DFT results

PBE+D3(BJ) run on Cd3ZnS4 (P-43m), neutral Zn vacancy, 32-atom cell, from the pure elements (remark: doubtful: it includes the strain energy of another functional's geometry) finished: defect formation enthalpy ΔHf = 4.26 eV
DFT (r2SCAN) run on GaSb (I-4m2), neutral Sb vacancy, 32-atom cell, Ga-rich finished: defect formation enthalpy ΔHf = 1.19 eV
DFT (PBEsol) run on CSi (I-4m2), neutral Li interstitial defect, under +1% of biaxial strain in the (001) plane, 32-atom cell, Si-rich (remark: doubtful: it includes the strain energy of another functional's geometry) finished: defect formation enthalpy ΔHf = 1.69 eV
DFT (PBE) run on Ge3N4 (I-43d), neutral N vacancy, 28-atom cell, Ge-rich finished: defect formation enthalpy ΔHf = 2.37 eV
DFT-LDA run on Ge3N8Si3 (R3), neutral interstitial N, 28-atom cell, from the pure elements (remark: doubtful: it includes the strain energy of another functional's geometry) finished: defect formation enthalpy ΔHf = 2.67 eV
DFT (PBEsol) run on Cl4K2Pt (P4/mmm), neutral K vacancy, 28-atom cell, from the pure elements finished: defect formation enthalpy ΔHf = 4.13 eV
MACE-MPA-0 (machine-learned potential) run on CrHfN3Ti (Imm2), neutral Hf vacancy, 30-atom cell, from the pure elements finished: defect formation enthalpy ΔHf = 3.03 eV
DFT (r2SCAN) run on NTa (P-3m1), neutral Ta vacancy, 36-atom cell, N-rich finished: defect formation enthalpy ΔHf = 0.14 eV
DFT (r2SCAN) run on Heusler LiPd2Ge (Fm-3m), neutral Pd-on-Ge antisite, 32-atom cell, from the pure elements finished: defect formation enthalpy ΔHf = 0.92 eV
MACE-MPA-0 (machine-learned potential) run on GeSi (Imm2), neutral Ge vacancy, under -1.2% of biaxial strain in the (110) plane, 32-atom cell, Si-rich finished: defect formation enthalpy ΔHf = 2.55 eV
DFT (PBE) run on Al3O6Ti (R3), neutral Al vacancy (site 1 of 3), 40-atom cell, from the pure elements (remark: doubtful: it includes the strain energy of another functional's geometry) finished: defect formation enthalpy ΔHf = 0.59 eV
DFT (PBEsol) run on Si4TaTi (F222), neutral Ta vacancy, 48-atom cell, from the pure elements finished: defect formation enthalpy ΔHf = 3.62 eV
DFT (r2SCAN) run on WMo3Se2Te6, neutral Mo vacancy (next to 2 Mo, 1 Se and 5 Te) in a sheet, 24-atom cell, from the pure elements (remark: doubtful: it includes the strain energy of another functional's geometry) finished: defect formation enthalpy ΔHf = 2.62 eV
DFT (PBEsol) run on MgTe3Zn2 (P-4m2), neutral Zn vacancy (site 2 of 2), 24-atom cell, from the pure elements finished: defect formation enthalpy ΔHf = 2.42 eV
DFT (PBEsol) run on GeMg2N4Si (I-4), neutral Mg vacancy (site 2 of 2), 40-atom cell, from the pure elements finished: defect formation enthalpy ΔHf = 6.54 eV
rev-vdW-DF2 run on Ga3InTe4 (P3m1), neutral interstitial Te, 32-atom cell, from the pure elements (remark: doubtful: it includes the strain energy of another functional's geometry) finished: defect formation enthalpy ΔHf = 1.37 eV
DFT (PBEsol) run on Ge5N8Sn (Pm), neutral Ge vacancy (site 1 of 5), 28-atom cell, from the pure elements finished: defect formation enthalpy ΔHf = 9.15 eV
DFT-LDA run on CGeSi2 (P-4m2), neutral H interstitial defect, 32-atom cell, from the pure elements (remark: doubtful: it includes the strain energy of another functional's geometry) finished: defect formation enthalpy ΔHf = 0.24 eV
r2SCAN+D3(BJ) run on NbSe8W3 (Pmm2), neutral Se vacancy (site 1 of 4), 24-atom cell, from the pure elements finished: defect formation enthalpy ΔHf = 3.55 eV
DFT (PBE) run on Al6TaTi (Cmmm), neutral Ti antisite on the Al site (site 3 of 3), under +1.5% of biaxial strain in the (001) plane ({110} on the underlying tetragonal axes), 32-atom cell, from the pure elements (remark: doubtful: it includes the strain energy of another functional's geometry) finished: defect formation enthalpy ΔHf = 0.45 eV
MACE-MPA-0 (machine-learned potential) run on S2SeZn3 (R3m), neutral S vacancy (site 1 of 2), 24-atom cell, from the pure elements finished: defect formation enthalpy ΔHf = 3.71 eV
DFT (r2SCAN) run on Al2CuMg (Cmcm), neutral Mg vacancy, 32-atom cell, from the pure elements finished: defect formation enthalpy ΔHf = 1.42 eV
DFT (PBE) run on Al4AsP3 (P-4m2), neutral P antisite on the Al site (next to 4 P), under +1.5% of biaxial strain in the (001) plane, 32-atom cell, from the pure elements (remark: doubtful) finished: defect formation enthalpy ΔHf = 2.87 eV
DFT (r2SCAN) run on LaNi2Ge2 (I4/mmm), neutral Ni vacancy, 25-atom cell, from the pure elements (remark: doubtful: it includes the strain energy of another functional's geometry) finished: defect formation enthalpy ΔHf = 0.91 eV
PBE+D3(BJ) run on antimonselite (Sb2Se3), neutral Se vacancy (2-fold site), 40-atom cell, Sb-rich finished: defect formation enthalpy ΔHf = 1.25 eV
rSCAN run on Au3KRb2Sb2 (R-3m), neutral Rb antisite on the K site, 32-atom cell, from the pure elements (remark: doubtful: it includes the strain energy of another functional's geometry) finished: defect formation enthalpy ΔHf = -0.10 eV
PET-OMat-S (machine-learned potential) run on Mo3N4V (P-3m1), neutral B interstitial defect, 32-atom cell, from the pure elements finished: defect formation enthalpy ΔHf = 4.00 eV
DFT-LDA run on NbS2Se2W (P3m1), neutral Nb antisite on the W site, 24-atom cell, from the pure elements (remark: doubtful: it includes the strain energy of another functional's geometry) finished: defect formation enthalpy ΔHf = -1.03 eV
DFT (PBEsol) run on As2EuFe2 (I4/mmm), neutral As vacancy, 25-atom cell, from the pure elements (remark: doubtful) finished: defect formation enthalpy ΔHf = 3.60 eV
PET-OMat-S (machine-learned potential) run on AlInN2 (P3m1), neutral In vacancy (site 3 of 3), 36-atom cell, from the pure elements finished: defect formation enthalpy ΔHf = 5.57 eV
DFT (PBEsol) run on CdMg2O4Zn (P4/mmm), neutral O vacancy (next to 2 Cd and 4 Mg), 32-atom cell, from the pure elements finished: defect formation enthalpy ΔHf = 4.05 eV
DFT (r2SCAN) run on GaZr2 (I4/mcm), neutral O interstitial defect, 24-atom cell, Zr-rich finished: defect formation enthalpy ΔHf = -5.33 eV